Simulation summary

Q: What does r2SCAN ΔSCF give for a Zn atom (neighbours O at 1.92, 1.95 and 1.97 Å; H at 1.81 Å; nearest metal Zn at 3.06 Å; 1.81 Å from the defect) at interstitial H (charge -1; as H on metal; nearest metals Zn at 1.8 Å, In at 1.9 Å, Zn at 2.3 Å, Zn at 2.9 Å and In at 3.5 Å) in amorphous In-Zn oxide (In:Zn = 2:1) (remark: not checked against measurements; a learned potential made the glass; usually not the lowest form at this charge; without the cell's charged background, about 0.2 eV higher per unit of positive charge)?
A: The core-level Zn 2p binding-energy shift (relative to its element's mean in the defect-free film) is 0.35 eV.

Task: estimate the LAK ΔSCF on r2SCAN geometries result for a Zn atom (with a share of the trapped electrons; neighbours O at 1.95, 2.04 and 2.34 Å; nearest metal Ga at 2.41 Å; 2.73 Å from the defect) at interstitial H (charge -1; as a hydroxyl; nearest metals Zn at 2.2 Å, Ga at 2.5 Å, Zn at 2.5 Å, Zn at 2.7 Å and Ga at 3.0 Å) in amorphous Ga-Zn oxide (Ga:Zn = 1:1) (remark: not checked against measurements; a learned potential made the glass; metals trap two of the electrons; without the cell's charged background, about 0.2 eV higher per unit of positive charge).
Answer: core-level Zn 2p binding-energy shift (relative to its element's mean in the defect-free film) -0.29 eV

Q: What does LAK ΔSCF on r2SCAN geometries give for a Zn atom (neighbours O at 1.95, 1.97 and 1.97 Å; H at 1.70 Å; nearest metal Zn at 2.66 Å; 1.7 Å from the defect) at an O vacancy with one H 2.4 Å away (charge -1; as H on metal; the missing O was bonded to 1 In and 3 Zn; the metals nearest to the vacant site are In at 1.7 Å, Zn at 1.8 Å, Zn at 2.0 Å, Zn at 2.3 Å and In at 3.3 Å) in amorphous In-Zn oxide (In:Zn = 1:3) (remark: not checked against measurements; a learned potential made the glass; it may ionize in a larger cell; metals trap two of the electrons, and in HSE06 such forms are almost never as stable as charge +1; without the cell's charged background, about 0.2 eV higher per unit of positive charge)?
A: The core-level Zn 2p binding-energy shift (relative to its element's mean in the defect-free film) is -0.40 eV.

Task: estimate the r2SCAN ΔSCF result for a Zn atom (neighbours O at 1.98, 2.00 and 2.02 Å; H at 1.62 Å; nearest metal Zn at 2.80 Å; 1.62 Å from the defect) at an O vacancy holding two H (charge 0; as two H on metals; the missing O was bonded to 1 In and 3 Zn; nearest metals Zn at 1.8 Å, In at 1.8 Å, Zn at 2.2 Å, Zn at 2.7 Å and In at 3.2 Å) in amorphous In-Zn-O with In:Zn = 1:2 (remark: not checked against measurements; a learned potential made the glass).
Answer: core-level Zn 2p binding-energy shift (relative to its element's mean in the defect-free film) 0.14 eV

Task: estimate the r2SCAN ΔSCF result for a Zn atom (neighbours O at 1.94, 1.94 and 2.05 Å; H at 1.62 Å; nearest metal Zn at 2.93 Å; 1.62 Å from the defect) at an O vacancy holding one H (charge -1; as H on metal; the missing O was bonded to 5 Zn; nearest metals Zn at 2.0 Å, Zn at 2.0 Å, Zn at 2.2 Å, Zn at 2.4 Å and Zn at 2.5 Å) in amorphous Ga-Zn-O with Ga:Zn = 1:5 (remark: not checked against measurements; a learned potential made the glass; it may ionize in a larger cell; metals trap two of the electrons, and in HSE06 such forms are almost never as stable as charge +1; without the cell's charged background, about 0.2 eV higher per unit of positive charge).
Answer: core-level Zn 2p binding-energy shift (relative to its element's mean in the defect-free film) -0.15 eV

Task: estimate the HSE06 ΔSCF on r2SCAN geometries result for a Zn atom (with a share of the trapped electrons; neighbours O at 1.90, 1.96 and 2.00 Å; nearest metal Ga at 2.53 Å; 1.83 Å from the defect) at an O vacancy with one H 2.1 Å away (charge -1; as H on metal; the missing O was bonded to 1 Ga and 3 Zn; the metals nearest to the vacant site are Ga at 1.7 Å, Zn at 1.8 Å, Zn at 2.0 Å, Zn at 2.6 Å and Zn at 2.7 Å) in amorphous InGaZnO4 quenched at 270 K/ps (remark: not checked against measurements; a learned potential made the glass; it may ionize in a larger cell; metals trap two of the electrons, and in HSE06 such forms are almost never as stable as charge +1; includes a lasting rearrangement of the glass; without the cell's charged background, about 0.2 eV higher per unit of positive charge).
Answer: core-level Zn 2p binding-energy shift (relative to its element's mean in the defect-free film) -1.31 eV

Q: What does r2SCAN ΔSCF on HSE06 geometries give for a Zn atom (bonded to 3 O at 2.03 to 2.10 Å and 1 C at 2.05 Å; bonded to the added C; 1.1 Å into the amorphous InGaZn4O7 from the interface) at C on O's site with added H (charge -1; 1.6 Å into the amorphous InGaZn4O7 from the interface) in a stack of amorphous Al2O3 film on amorphous InGaZn4O7 (remark: atoms' shifts narrowly missed their lab check; one small model of the interface)?
A: The core-level Zn 2p binding-energy shift (relative to the mean line inside the amorphous InGaZn4O7 without the defect) is -0.56 eV.

Task: estimate the LAK ΔSCF on r2SCAN geometries result for a Zn atom (neighbours O at 1.95, 1.97 and 2.12 Å; H at 1.57 Å; nearest metal Zn at 2.79 Å; 1.57 Å from the defect) at interstitial H (charge -1; as H on metal; nearest metals Zn at 1.6 Å, Zn at 1.9 Å, Zn at 2.7 Å, Ga at 2.9 Å and Zn at 3.3 Å) in In-Ga-Zn oxide (amorphous, 1:3:6 metal atomic ratio) (remark: not checked against measurements; a learned potential made the glass; usually not the lowest form at this charge; includes a lasting rearrangement of the glass; without the cell's charged background, about 0.2 eV higher per unit of positive charge).
Answer: core-level Zn 2p binding-energy shift (relative to its element's mean in the defect-free film) 0.08 eV

Q: What does HSE06 ΔSCF on r2SCAN geometries give for the metal atom (of those within 4 Å) whose 1s level changes most at an O vacancy (charge +2) in In-Ga-Zn oxide (amorphous, 1:1:4 metal atomic ratio) (remark: not checked against measurements; a learned potential made the glass; without the cell's charged background, about 0.2 eV higher per unit of positive charge; some sites include a lasting rearrangement of the glass)?
A: The core-level Zn 2p binding-energy shift (relative to its element's mean in the defect-free film, mean over the 13 sites where it's bonded to 3 O) is 0.87 eV.

Task: estimate the r2SCAN ΔSCF result for a Zn atom (neighbours O at 1.94, 1.99 and 2.03 Å; H at 1.67 Å; nearest metal Zn at 2.69 Å; 1.67 Å from the defect) at an O vacancy with one H 2.1 Å away (charge -1; as H on metal; the missing O was bonded to 1 Ga and 3 Zn; the metals nearest to the vacant site are Ga at 1.5 Å, Zn at 1.7 Å, Zn at 1.8 Å, Zn at 2.0 Å and Zn at 3.3 Å) in amorphous In-Ga-Zn oxide (In:Ga:Zn = 1:1:2) (remark: not checked against measurements; a learned potential made the glass; it may ionize in a larger cell; metals trap two of the electrons, and in HSE06 such forms are almost never as stable as charge +1; without the cell's charged background, about 0.2 eV higher per unit of positive charge).
Answer: core-level Zn 2p binding-energy shift (relative to its element's mean in the defect-free film) -0.19 eV

Task: estimate the r2SCAN ΔSCF on HSE06 geometries result for a Zn atom (bonded to 4 O at 1.92 to 2.08 Å; 4.5 Å from the defect's centre; 1.4 Å into the amorphous SiO2 from the interface) at an O vacancy with added N (charge +5; 2.1 Å into the amorphous InGaZnO4 from the interface) in a stack of amorphous SiO2 film on amorphous InGaZnO4 (remark: atoms' shifts narrowly missed their lab check; one small model of the interface; includes a wider rearrangement of the stack; an unsure alignment; atoms move off their sites; the passivant doesn't stay bonded at the defect; includes this model's interface dipole).
Answer: core-level Zn 2p binding-energy shift (relative to the mean line inside the amorphous InGaZnO4 without the defect) 1.75 eV